1. Ba2SiTe2Se2 [No. 11]: r²SCAN+rVV10 effective electron mass at 2° to the c direction 0.33 m0, electron effective mass along b 1.2 m0, electron effective mass at 2° from the normal to the bc plane 5.8 m0